First-principles data

formula & system & functional & remark & result \\
\hline
Cl-terminated Si(001)-(2×1) under +3.0% in-plane strain & reaction Ge (second layer) + Si (top layer) → Ge (top layer) + Si (second layer) (direct exchange between the top two layers; the two bonded atoms swap places directly, with no adatom or vacancy to help), slab model with a 2.51 nm² lateral cell & rev-vdW-DF2//r²SCAN+rVV10 & not checked against measurements & energy of the products relative to the reactants 0.32 eV \\
tetragonal (P42/nmc) ZrO2 with Ca on 3.12% of the cation sites and compensating vacancies on 1.56% of the O sites & clamped to the polar phase's (001) plane at 0% biaxial strain, in its own lowest orientation, one quasi-random Zr31CaO63 cell & DFT-LDA & not checked against measurements & shortest axis of the pseudocubic unit cell 5.020 angstrom; intermediate-length cell edge in the pseudocubic setting 5.027 angstrom; largest of the three pseudocubic cell lengths 5.214 angstrom \\
reaction RhCp(CO)2* → RhCp(CO)* + CO* on Rh(211) & - & harmonic transition-state theory on optB88-vdW//rev-vdW-DF2 & the same calculation in rev-vdW-DF2 missed its lab check on barriers; a lower path, on which other bonds change too, may exist; the barrier may be far too high, as the path may not begin at the reactant's lowest pose; it probably has a faster way to split & base-10 logarithm of the per-site reverse rate constant in s⁻¹ at 300 °C and unit coverages 3.6; reactive sticking coefficient at 300 °C (log10) 0.0 \\
amorphous indium zinc oxide with an atomic In:Zn ratio of 1:3 & O atom (bonded to 2 In and 2 Zn; 2.19 Å from the defect) at interstitial H (charge +1; as a hydroxyl; nearest metals Zn at 2.4 Å, Zn at 2.4 Å, Zn at 2.4 Å, In at 2.5 Å and In at 2.7 Å) & r2SCAN meta-GGA & such values missed their lab check; a learned potential made the glass; the sign means little, as η is near 1 & ¹⁷O quadrupole coupling C_Q (eQV_zz/h) 1.05 MHz; EFG asymmetry parameter η 0.94 \\
diffusion of the B interstitial or interstitialcy along the Σ19 (331)[1-10] symmetric tilt grain boundary in diamond-cubic Si & charge state 0 & DD-PBE0 & not checked against measurements; its electronic state is unsure & migration energy along [1$\bar{1}$0] 1.08 eV; lowest-direction migration energy relative to bulk 0.69 eV; migration barrier in the easiest direction minus the bulk's, plus the segregation energy -0.24 eV \\
reactant-side complex along the gas-phase abstraction path from MoCl$_{4}$ + SiH$_{3}$ to MoCl$_{3}$ + SiH$_{3}$Cl & multiplicity = 4 & PBE0-D3(BJ)//ωB97X-D3(BJ) & not checked against measurements & enthalpy relative to the separated reactants at 298 K -60.0 kJ mol⁻¹ \\
tetragonal Hf$_{0.5}$Zr$_{0.5}$O$_{2}$:Si (P42/nmc, Si at 6.25% of cations) & epitaxially strained to the (111) plane of the polar phase at +2% biaxial strain, in its own lowest-energy orientation, single Hf$_{15}$Zr$_{15}$Si$_{2}$O$_{64}$ SQS & DFT-LDA & not checked against measurements; the tetragonal cell is distorted, and is tetragonal only on average & mean optical dielectric constant 5.19 \\
isolated Mo adatom on Mo(110) biaxially stretched by 3% & - & r²SCAN+rVV10 & - & nearest-neighbor Mo distance at the saddle point of the minimum-barrier hop 2.33 angstrom; saddle-point height over the outermost atom of the clean surface, lowest-energy hopping path 1.80 angstrom; Bader charge at the saddle point for the most favorable hop -0.09 e; abs(μ$_{spin}$) on the adatom (Hirshfeld, easiest-hop saddle) 0.00 μB \\
bare Cu(111) & reaction HfCp(NMe2)3 → C11H22HfN3* + H* (by C-H scission; HfCp(NMe2)3 = (cyclopentadienyl)tris(dimethylamido)hafnium) at a full inhibitor layer of iodoethane (bound by EtI → C2H5* + I*; 2.7 per nm²), 1.48 nm² cell & r²SCAN+rVV10 & not checked against measurements; an unconfirmed saddle; the inhibitors move aside, over an unknown barrier & saddle-point energy relative to the isolated reactants 0.06 eV; transition-state energy relative to the adsorbed state 0.88 eV; change in transition-state energy due to the inhibitor (inhibited − uninhibited, most favorable site on each) 0.71 eV \\
the gas-phase ion-pair formation e⁻ + Si(OH)2(OEt) → Si(OH)2⁺ + OEt⁻ + e⁻ & - & B2GP-PLYP-D3(BJ)//ωB97X-D3(BJ) & not checked against measurements & thermochemical reaction threshold ΔE(0 K) 10.26 eV \\
wurtzite GaN with Lu on 16.7% of the cation sites & stress-free, one quasi-random Ga40Lu8N48 cell & DFT-LDA & not checked against measurements & open-circuit LA velocity along c, v$_{L}$^D 6.63 km/s \\
CNH$_{2}$(a) → CNH(a) + H(a) on Al$_{3}$Sc(111)-Al/Sc & - & RPBE//rev-vdW-DF2 & not checked against measurements & reaction energy E$_{rxn}$, non-interacting separate adsorbates 0.19 eV \\